DFT results

r2SCAN run on monoclinic PbUSiO₆·H₂O [P2₁/c, no. 14] finished: main component Vzz of the EFG tensor at Pb = 28.0 ×10²¹ V/m², asymmetry parameter η of the Pb EFG tensor = 0.87, main component Vzz of the EFG tensor at U = 79.1 ×10²¹ V/m², asymmetry parameter η of the U EFG tensor = 0.58, main component Vzz of the EFG tensor at Si = 2.29 ×10²¹ V/m², asymmetry parameter η of the Si EFG tensor = 0.34
r2SCAN+rVV10 run on Cs2SrBr4 [Cmce] finished: magnitude of the Sr quadrupole coupling constant = 17.8 MHz, highest Sr NQR frequency = 2.92 MHz
r2SCAN run on tetragonal As₂LaRh₂ [P4/nmm, no. 129] finished: volume scaling exponent of the magnetic moment = 3.67, B = 140 GPa
r2SCAN run on orthorhombic CaLa₃Zn₂ [Pmc2₁, no. 26] finished: nearest-neighbour bond length d(La–Zn) = 3.05 Å, nearest-neighbour bond length d(Ca–Zn) = 3.18 Å
r2SCAN run on tetragonal NiSb₂Y [P4/nmm, no. 129] finished: absorption cross section per unit volume of a small sphere in water from 400 to 700 nm = 18 μm²/μm³, absorption cross section per unit volume of a small sphere in water from 700 to 1350 nm = 6.1 μm²/μm³
r2SCAN run on tetragonal Sr₅Tl₃ [I4/mcm, no. 140] (remark: metallic, and in good metals electrons carry most of the heat) finished: bulk modulus divided by modulus of rigidity = 2.01, speed of longitudinal sound waves = 2.61 km s⁻¹, transverse speed of sound = 1.43 km s⁻¹, mean sound velocity vm = 1.59 km s⁻¹, TD = 139 K, κ_min = 0.26 W m-1 K-1
r2SCAN+rVV10 run on rhombohedral CaIrSrZn [R3m, no. 160] finished: second-order elastic constant C11 = 85.1 GPa, second-order elastic constant C12 = 46.1 GPa, second-order elastic constant C13 = 12.8 GPa, second-order elastic constant C33 = 26.9 GPa, second-order elastic constant C44 = 6.6 GPa, second-order elastic constant C14 = 2.3 GPa
r2SCAN run on La2ZnAl3 [Fmmm] finished: average Bader charge of La = 1.31 e, average Bader charge of Zn = -1.02 e, average Bader charge of Al = -0.53 e
r2SCAN run on monoclinic CaMg₂Sr₈ [C2/m, no. 12] finished: volume = 48 Å3/atom
r2SCAN run on tetragonal In₂SrZn₂ [I4/mmm, no. 139] finished: Fermi-level DOS projected onto Sr 4d orbitals (per eV per Sr atom) = 0.39, Fermi-level DOS projected onto Zn 3d orbitals (per eV per Zn atom) = 0.010, Fermi-level DOS projected onto In 5s orbitals (per eV per In atom) = 0.044, Fermi-level DOS projected onto In 5p orbitals (per eV per In atom) = 0.48
r2SCAN+rVV10 run on tetragonal GeS₅Sr₄ [I4, no. 79] finished: density = 3.69 g/cm^3
r2SCAN run on monoclinic AgLa₆Rh₃ [P2₁/m, no. 11] finished: heat of formation = -0.6 eV atom⁻¹
r2SCAN run on tetragonal PtV₈ [I4/mmm, no. 139] finished: absorption cross section per unit volume of a small sphere in water from 400 to 700 nm = 10 μm²/μm³, absorption cross section per unit volume of a small sphere in water from 700 to 1350 nm = 3.8 μm²/μm³
HSE06 run on monoclinic Ce₂P₆PaTh₃ [C2/m, no. 12] finished: calculated energy band gap = 0.0 eV
HSE06 run on monoclinic LiRb₃Te₆U₂ [C2/m, no. 12] finished: calculated energy band gap = 1.9 eV
r2SCAN+rVV10 run on monoclinic La₂Rb₂Se₆U [C2/m, no. 12] finished: uranium 5f occupation number per atom = 2.9, VBM-referenced center of mass of the occupied U 5f partial DOS = -0.57 eV, selenium 4p occupation number per atom = 4.7, VBM-referenced center of mass of the occupied Se 4p partial DOS = -2.05 eV
HSE06 run on trigonal AcIrO₆Pd [P3̄1c, no. 163] finished: calculated smallest valence-to-conduction band separation at the same k-point = 1.68 eV
r2SCAN run on TiPtCuGa [F-43m] finished: real dielectric function ε1(633 nm) = 5.7, ε″(633 nm) = 19
r2SCAN run on tetragonal CaPd₂Zr [P4/mmm, no. 123] finished: bulk resistivity times mean free path along the axis where the product is largest = 15.3 ×10⁻¹⁶ Ω m²
r2SCAN run on inverse spinel Mg2TiO4 [Imma] finished: main component Vzz of the EFG tensor at Ti = -5.88 ×10²¹ V/m², asymmetry parameter η of the Ti EFG tensor = 0.36, magnitude of the Ti quadrupole coupling constant = 35.1 MHz, highest Ti NQR frequency = 7.43 MHz
r2SCAN+rVV10 run on monoclinic GeORb₂Se₂ [C2/m, no. 12] (remark: elastically unstable) finished: second-order elastic constant C44 = -2.7 GPa, second-order elastic constant C55 = 12.6 GPa, second-order elastic constant C66 = 0.0 GPa, second-order elastic constant C15 = -1.1 GPa, second-order elastic constant C25 = -2.6 GPa, second-order elastic constant C35 = -6.9 GPa
r2SCAN run on tetragonal IrRuY₂ [P4/mmm, no. 123] finished: second-order elastic constant C11 = 203 GPa, second-order elastic constant C12 = 97.7 GPa, second-order elastic constant C13 = 91.5 GPa, second-order elastic constant C33 = 208 GPa, second-order elastic constant C44 = 53.7 GPa, second-order elastic constant C66 = 68.4 GPa
r2SCAN+U run on cubic Au₃Ni₄O₁₂Y [Im3̄, no. 204] finished: avg. Bader vol. (Y) = 11.7 Å³, avg. Bader vol. (Ni) = 7.5 Å³, avg. Bader vol. (Au) = 14.7 Å³, avg. Bader vol. (O) = 9.9 Å³
r2SCAN run on monoclinic CHf₄S₅ [C2/m, no. 12] finished: main component Vzz of the EFG tensor at C = -0.52 ×10²¹ V/m², asymmetry parameter η of the C EFG tensor = 0.21
r2SCAN run on CaPt4In6 [P-6m2] finished: bulk resistivity times mean free path along the axis where the product is largest = 21.0 ×10⁻¹⁶ Ω m²
r2SCAN run on trigonal Ag₂Ga₃ [P3̄m1, no. 164] finished: volume = 19 Å3/atom
r2SCAN run on Au4In2Ga [Cmcm] finished: main component Vzz of the EFG tensor at In = -4.54 ×10²¹ V/m², asymmetry parameter η of the In EFG tensor = 0.07, magnitude of the In quadrupole coupling constant = 84.8 MHz, highest In NQR frequency = 14.1 MHz, main component Vzz of the EFG tensor at Ga = -10.3 ×10²¹ V/m², asymmetry parameter η of the Ga EFG tensor = 0.98
r2SCAN+U run on trigonal Fe₄O₇Rb₂ [P3̄1m, no. 162] finished: average Bader charge of Rb = 0.83 e, average Bader charge of Fe = 1.85 e, average Bader charge of O = -1.29 e
r2SCAN run on orthorhombic B₂HfV₄ [Cmmm, no. 65] finished: G = 101 GPa, tensile modulus = 259 GPa, Poisson's ratio (μ) = 0.29, density = 8.00 g/cm^3, B = 203 GPa, universal anisotropic index = 1.8
r2SCAN run on orthorhombic Ba₃Pt₂Sn₇ [Cmmm, no. 65] finished: lightness in the CIE L*a*b* color space = 78, color coordinate a* = 3, b* (CIELAB color) = 7, C*ab = 7
r2SCAN run on monoclinic Ir₃Ni [C2/m, no. 12] finished: avg. Bader vol. (Ni) = 9.8 Å³, avg. Bader vol. (Ir) = 14.7 Å³
r2SCAN run on orthorhombic MoO₆RbTa [Imma, no. 74] finished: calculated lowest direct bandgap including spin-orbit interaction = 2.62 eV